{"compound": "Zn_2 cluster on β-Si3N4(10-10) with 4.5 NH2 and 4.5 NH groups per nm²", "system": "most stable configuration found, no reaction with the surface", "method": "r²SCAN+rVV10", "remark": "this method missed its lab check", "binding energy per atom against isolated adatoms (positive if bound) [eV]": 0.07, "energy to detach one atom as an isolated adatom [eV]": 0.14, "energy per atom relative to the bulk metal [eV]": 1.38, "binding energy per atom against free atoms (positive if bound) [eV]": 0.31}
{"compound": "SiH3CH3* dissociation to SiH2CH3* and H* on the Ni/Si-terminated NiSi(111) surface at a preadsorbed CH2CHCH2 coverage of 1.7 nm⁻²", "system": "1.16 nm² surface supercell", "method": "harmonic transition-state theory on RPBE//rev-vdW-DF2", "log10 of the backward rate constant in s⁻¹ (300 °C, per site at unit coverages)": 1.4, "log10 of the reaction probability per collision from the gas (300 °C, if the layer doesn't block it)": -6.9}
{"compound": "bixbyite In2O3", "space_group": "Ia-3, no. 206", "system": "nearest-neighbor Ga_In–Mg_In pair, charge 0, spin 1/2, on the In site with 6 O at a mean 2.18 Å and the In site with 6 O at a mean 2.19 Å, about C1 symmetry, nucleus: O with 1 Ga at 2.15 Å, 1 Mg at 2.15 Å and 1 In at 2.33 Å, with the most spin", "method": "HSE06", "remark": "a lower, rearranged state exists", "isotropic ¹⁷O hyperfine coupling a [MHz]": -49.3, "axial ¹⁷O hyperfine coupling b (A∥ = a + 2b) [MHz]": -115, "quadrupole coupling eQVzz/h of ¹⁷O [MHz]": -13.2, "field-gradient asymmetry η": 0.17, "net spin on the atom (in its Voronoi cell) [electrons]": 0.774, "net s spin on the atom (in its PAW sphere) [electrons]": 0.012}
{"compound": "isolated Zr adatom on clean Ta-terminated θ-TaN(0001)", "method": "r²SCAN+rVV10", "remark": "this method missed its lab check on barriers; the program warned about an electronic state; the slab's magnetism may be an artefact", "hopping diffusion barrier in the easiest direction [eV]": 0.224}
{"compound": "transition state of the gas-phase abstraction CuI + SiCl3 → Cu + SiCl3I", "system": "doublet PES", "method": "ωB97X-D3(BJ)", "magnitude of the imaginary frequency [cm-1]": 89, "Cu-Si distance (additional bond between the two reactants) [Å]": 2.53, "Cu-Si Mayer bond order (additional bond between the two reactants)": 0.37, "total Hirshfeld charge on the first reactant's atoms [e]": 0.07, "net spin population on the first reactant's atoms": 0.80}
{"compound": "a vacancy of O at the head-to-tail 90° domain wall on (011) in polar orthorhombic (Pca21) HfO2", "system": "a twin that exchanges b and c, by the operation (a,c,b), charge 0, defect at (0.25, 0.75, 0.25) of the non-polar parent's cell, O site 3-fold in one domain and 4-fold in the other, one defect per 74 Å² of wall, wall moving with oxygen staying in its cation tetrahedron", "method": "HSE06 on r²SCAN+rVV10 geometries", "remark": "not checked against measurements; the wall slides freely from some places", "highest overall climb for the wall to pass the defect (easier direction) [eV]": 0.304, "highest overall climb for the wall to pass the defect (harder direction) [eV]": 0.560}
{"compound": "the aqueous cleavage of the Hf-O bond of Hf(OH)3-OY(OH)2(H2O) (a cluster model of doped or mixed HfO2) by H2O2 (keeping its O-O bond)", "system": "3 further explicit waters, etchant at 1 mol/L, a path on which the metal first binds the new group", "method": "LC-ωPBE-D3(BJ)/SMD//B3LYP-D4", "remark": "this method missed its lab check; includes the metal's uptake of water; the metal may hold too few waters; forms with a further bridge, which can be much lower, were left out", "Gibbs energy of the product complex relative to the separated reactants (25 °C) [kJ/mol]": -97.9}
{"compound": "pristine anatase TiO2(101)", "system": "Si atom (in SiH2; bonded to 2 H, and to 2 O of the surface) of the adsorbed product of the step SiH3* → SiH2* + H* (earlier: SiH3(NiPr2) dissociates at its bond to NiPr2), surface concentration Γ = 0.86 nm⁻²", "method": "HSE06 ΔSCF on r²SCAN+rVV10 geometries", "remark": "not checked against measurements; the product may have lower forms", "core-level Si 2p3/2 binding-energy shift (relative to Si bonded to 3 H and N in gaseous SiH3(NiPr2)) [eV]": 0.67}
{"compound": "rutile GeO2", "system": "vanadium-on-Ge substitution, charge -1, spin 1, about D2h symmetry, nucleus: Ge with 6 O at 1.84 to 1.93 Å, 2.87 Å from the atom with the most spin, mean of 2 alike", "method": "PBEsol on HSE06 geometries", "quadrupole coupling eQVzz/h of ⁷³Ge [MHz]": -22.1, "net spin on the atom (in its Voronoi cell) [electrons]": 0.012}
{"compound": "In-Zn-O in the amorphous phase (In:Zn at. ratio 1:1)", "system": "In atom (bonded to 5 O at 2.06 to 2.26 Å), melt-quench model no. 6, without defects", "method": "r2SCAN", "remark": "such values missed their lab check, which had only other elements; a learned potential made the glass", "quadrupole coupling C_Q of ¹¹⁵In [MHz]": 333, "field-gradient asymmetry η": 0.58}
{"compound": "Si_Al substitution at the metastable configuration of the coincidence-site-lattice interface between Al-terminated θ-CuAl2(001) and Ta-terminated WC-type TaN(0001)", "system": "1 solute per 1.08 nm², 3:15 surface unit cell match, twist angle 15°, TaN strain 0.1% and -3.7%", "method": "PBEsol", "remark": "not checked against measurements; an idealized interface, with no sites tried inside the TaN; the clean interface may be only metastable", "segregation energy from a substitutional site in bulk CuAl2 (negative if bound) (most stable site) [eV]": -0.39}
{"compound": "one F atom on free-standing monolayer 1H-WS2 with two S vacancies, one in each face and as close as they can be", "system": "at the transition state for passing through", "method": "r²SCAN+rVV10", "remark": "bonds of the sheet break open", "net spin moment [μB]": 1, "size of the largest atomic moment that opposes the main one (in its PAW sphere) [μB]": 0.80, "size of the largest atomic moment (in its PAW sphere) [μB]": 0.86}
{"compound": "unsupported (211) nanosheet comprising 5 cationic layers of antipolar Pbca-ZrO2", "system": "indexed with a = 10.1 Å, b = 5.3 Å, c = 5.1 Å, coverage of 3 HF per 91 Å² on each surface", "method": "r²SCAN+rVV10", "remark": "not checked against measurements", "mean cation Bader charge in cation layer 1 (counted from the surface, mean of both faces) [e]": 2.68, "mean cation Bader charge in cation layer 2 (counted from the surface, mean of both faces) [e]": 2.68, "mean cation Bader charge in cation layer 3 (counted from the surface, mean of both faces) [e]": 2.68}
{"compound": "TaB2", "space_group": "P6/mmm", "system": "added Co atom, having taken the site of one B, which it pushed off", "method": "r2SCAN", "magnetic moment of Co [μB]": 0, "relaxation volume [Å³]": 17.0, "shortest Co-B distance [Å]": 1.90}
{"compound": "GaN(10-10), clean except for one Sc in the nearest like top site not bonded to the site", "system": "reaction H* + H* → H2(g) (recombinative desorption) at two bonded surface atoms (Ga-H and N-H), surface cell area 1.32 nm²", "method": "ωB97M-V//r²SCAN+rVV10", "remark": "r2SCAN+rVV10 missed its lab check on barriers", "activation barrier [eV]": 2.64, "reverse barrier (from the adsorbed products) [eV]": 0.84}
{"compound": "bare rutile SnO2(110)", "system": "ordered monolayer of the carboxylic acid C12H22O2 (R-COOH → RCOO* + H*, R = undec-10-enyl, H* on a surface anion), 4.66 molecules per square nanometre, with 2 in the computational cell", "method": "BEEF-vdW on rev-vdW-DF2 geometries", "remark": "not checked against measurements; sensitive to the slab's thickness; not every molecule is bonded to the surface; protons moved, so the layer isn't quite the equation's product", "reaction energy per molecule (from the uncoated surface and the gas, negative if favourable) [eV]": -2.12}